DFT results

| formula | system | theory | energy relative to the unstrained cell [meV/atom] | uniaxial stress, positive in tension [N/m] |
|---|---|---|---|---|
| TiNI (titanium nitride iodide) | two-dimensional (2D) nanosheet, uniaxial strain εxx = +2%, x ∥ shortest lattice vector | MACE-MPA-0 (machine-learned potential) | 2.769 | 1.891 |